DFT results

Q: What does HSE give for cubic HfIn3N4 [Pm-3m] (ε_biax = -0.8% in the (110) plane)?
A: The density of states within about 0.2 eV of the Fermi level is 0.241 states/eV per atom, the energy relative to the unstrained cell is 1.197 meV/atom and the mean in-plane stress, positive in tension is -1.947 GPa.

Q: What does HSE give for Cu2HgO3 [R-3m]?
A: The density of states within about 0.2 eV of the Fermi level is 0.513 states/eV per atom.

Q: What does HSE give for tetragonal CoNiCu2 [I-4m2] (remark: doubtful: the cells may be in different spin or electronic states, so their differences needn't come from the stated change)?
A: The density of states within about 0.2 eV of the Fermi level is 0.311 states/eV per atom and the spin polarisation near the Fermi level is -26.73 %.

Q: What does LDA give for Sc2PBi [P63/mmc] (at 0.5 GPa)?
A: The density of states within about 0.2 eV of the Fermi level is 0.534 states/eV per atom.

Task: estimate the HSE result for monoclinic Mg3CuS3Se [Cm] (at the lattice parameters of Mg3CdS3Se).
Answer: density of states within about 0.2 eV of the Fermi level 0.461 states/eV per atom

Task: estimate the r2SCAN+rVV10 result for TiWCrC3 [P3m1] (on the lattice of TiWTaC3).
Answer: density of states within about 0.2 eV of the Fermi level 0.284 states/eV per atom, spin polarisation near the Fermi level 21.64 % and largest spin moment on one atom 2.367 μB

Q: What does SG4 give for trigonal SrSn2 [P-3m1]?
A: The density of states within about 0.2 eV of the Fermi level is 0.146 states/eV per atom, the Drude plasma energy (mean over directions) is 2.050 eV, the Drude plasma energy (in the basal plane) is 2.284 eV, the Drude plasma energy (along c) is 1.473 eV, the resistivity times mean free path, ρλ (mean over directions) is 66.13 10⁻¹⁶ Ω m² and the resistivity times mean free path, ρλ (in the basal plane) is 54.90 10⁻¹⁶ Ω m².

Task: estimate the r2SCAN+SOC result for IrCu [P4mm].
Answer: density of states within about 0.2 eV of the Fermi level 0.876 states/eV per atom

Task: estimate the HSE result for tetragonal ordered Mo0.125W0.875 [P4/mmm] (remark: doubtful).
Answer: density of states within about 0.2 eV of the Fermi level 0.364 states/eV per atom

Task: estimate the SCAN result for hexagonal HfNb2 [P-6m2].
Answer: density of states within about 0.2 eV of the Fermi level 1.109 states/eV per atom and mean Fermi velocity 3.539 10⁵ m/s

Q: What does GGA-PBEsol give for hexagonal SrPdAg4 [P-6m2]?
A: The density of states within about 0.2 eV of the Fermi level is 0.280 states/eV per atom, the shear modulus (Hill average) is 37.34 GPa, the Young's modulus (Hill average) is 98.15 GPa, the elastic constant C11 is 130.3 GPa, the elastic constant C12 is 59.66 GPa and the elastic constant C13 is 62.43 GPa.

Task: estimate the optB88-vdW result for trigonal Ru3Ir2Ag [P3m1].
Answer: density of states within about 0.2 eV of the Fermi level 1.038 states/eV per atom